First-principles data

We ran DD-PBE0 on HSE06 geometries on the Ge_Zr–Y_Zr pair in monoclinic ZrO2 (P21/c) (charge 0, spin 1/2, about C1 symmetry, nucleus: Zr with 7 O at 2.02 to 2.36 Å, 2.12 Å from the atom with the most spin) (remark: a lower, rearranged state exists) and found that its e²qQ/h (⁹¹Zr) is -40.6 MHz and its net unpaired spin inside the atomic Voronoi polyhedron is -0.018 electrons.